Calculations on a Li interstitial defect complexed with substitutional Ti on the Hf site in monoclinic hafnium oxide (charge 0, spin 1/2, about C1 symmetry, nucleus: Ti with 7 O at 2.02 to 2.41 Å and 1 Li at 2.31 Å, part of the defect and with the most spin) with r2SCAN on HSE06 geometries yield a N↑ − N↓ in the atom's Voronoi cell of 0.859 electrons.

Calculations on a free-standing ZrO₂ slab (parent phase: polar orthorhombic Pca21, orientation: (100), cation layers: 4) (c-axis polarization, substitution of 2 F for one O on both sides of the slab (2 per side, cell area 26 Å²)) with one-shot HSE06 on r2SCAN+rVV10 orbitals and geometries (remark: not checked against measurements; the bare film is only metastable) yield a ΔE per O → 2 F exchange vs. the bare slab (HF in, H₂O out, negative if favorable) of -2.292 eV and an ionization potential change ΔI compared with the bare slab (bulk valence band top to vacuum level, both faces averaged) of 1.50 eV.

Calculations on the band of the skeletal bend at C bonded to Mo and O (mixed with the skeletal bend at Mo bonded to five C and O; the 3rd highest in wavenumber of 4 such; one mode per cell) at the reacting site after the step Mo(CO)6 → Mo(CO)5* + CO on α-cristobalite SiO₂(101) surface with 4.9 single silanol groups per nm² (1.6 nm² supercell) with r2SCAN+rVV10 (remark: not checked against measurements; the product may have lower forms) yield an IIR per cell (E ⊥ surface) of 0.5 km/mol.

With r2SCAN+rVV10, we obtain for a Si atom (bonded to 3 Cl and Si) of intact adsorbed Si2Cl6 on bare Ge(100), with buckled dimers (p(2×2)) (coverage 0.78 per nm²) (remark: at best metastable, as a reacted form is lower) a shortest Si-Cl bond distance of 2.04 Å, a maximum Si–Cl bond length of 2.21 Å, a d(Si–Si) of 2.42 Å and a vertical position with respect to the top non-H surface atom prior to adsorption of 2.8 Å.

With HSE06 on r2SCAN geometries, we obtain for MgZnO₂ (Pmc2₁) with 6.25% Nb substitution for Zn (1.3×10²¹ cm⁻³) (ordered alloy, neutral dopants in a periodic supercell, undoped r2SCAN lattice parameters, without SOC) (remark: not checked against measurements) a VBM energy of the doped crystal relative to the pristine VBM, after alignment at the host cores of -0.061 eV, a spectral weight PKm(k) of the valence band edge state of 87 %, a Nb character at the top of the valence band of 0.1 %, a change in CBM energy due to doping, with the host atom cores as reference of -0.166 eV, a band-unfolding weight of the CBM state of 96 % and a Nb share of the CB edge of 1.6 %.

Calculations on a freestanding 2.98-nm-thick (001)-oriented thin film of orthorhombic titanium disilicide (TiSi₂) (#70) (a < b < c setting, 14 atomic layers thick, ordered F adlayer on the top surface at 5.1 atoms/nm², T = 300 K, transport along [11̄0]) with PBEsol on rescaled r2SCAN geometries (remark: not checked against measurements) yield a ballistic conductance divided by width (Gb/W) of 17.7 G₀/nm, a ballistic conductance per unit cross-sectional area of 0.460 ×10¹⁵ S/m², a ballistic conductance per area normalized to the bulk value of 0.737, a conductivity relative to bulk at the same constant relaxation time of 0.559 and a ballistic conductance relative to the clean film along the same crystal direction of 0.976.

With DFT-r2SCAN, we obtain for Cl at a vacancy of Os near Os on Al's site in cubic OsAl (#221) (remark: not checked against measurements) a formation energy referenced to Cl substituting for Al of -0.63 eV.

With DFT-r2SCAN, we obtain for an O vacancy holding one H in amorphous In-Mg oxide (In:Mg = 5:1) (H attached to In (1.83 Å) and a second In (1.98 Å), 2.82 Å from the closest O, charge state q = -1) (remark: a learned potential made the glass; this method's wavenumbers just missed their lab check) a highest harmonic wavenumber of H of 1515 cm^-1 and a QB(H) of -0.45 e.